DFT results

| compound | case | theory | remark | ΔE_ads for the molecularly adsorbed state (negative = stable) [eV] |
|---|---|---|---|---|
| clean Mo(110) surface | tetrakis(dimethylamido)hafnium adsorbed on a full inhibitor layer of butanal (bound by butanal → C4H7O* + ½ H2; 5.9 per nm²), less one molecule per cell,, 1.54 nm² cell | optB88-vdW//r2SCAN+rVV10 | not checked against measurements | -0.94 |
| amorphous Al2O3 with 7.2 OH per nm² | trimethylgallium adsorbed on a full inhibitor layer of (dimethylamino)trimethylsilane (bound by SiMe3(NMe2) + H* → SiC3H9* + C2H7N; 2.7 per nm²), 1.11 nm² cell | HSE06-D3(BJ)//r2SCAN+rVV10 | not checked against measurements; one patch of a glass that a learned potential made; the slab has a lower form | -0.67 |